Computed values

compound & space group & theory & remark & mean atomic volume [Å³ per atom] \\
\hline
ScTiIr$_2$ & Cmmm, orthorhombic & MACE-MPA-0 (machine-learned potential) & doubtful: it relaxed to a cell whose proportions differ from the given one's by over 8% & 15.9 \\